| crystal | space group | case | method | result |
|---|---|---|---|---|
| orthorhombic WV | Cmmm, No. 65 | -4.5% biaxial strain parallel to (001) | DFT (PBE) | cell volume per atom 14.2 Å^3/atom |
| orthorhombic Al₂GaAsSb₂ | Imm2, No. 44 | under 1.5 GPa | MACE-MPA-0 (machine-learned potential) | lowest ω_opt(Γ) (< 0 if imaginary) 67.45 1/cm |